First-principles data

crystal & space group & case & theory & ΔE_sub [eV] \\
\hline
Ti₃Pt₂NiGe₃ & Imm2 & In_Ge defect (next to 2 Ni, 2 Pt and 6 Ti), 1 in every 12 substituted & GGA-PBEsol & 1.54 \\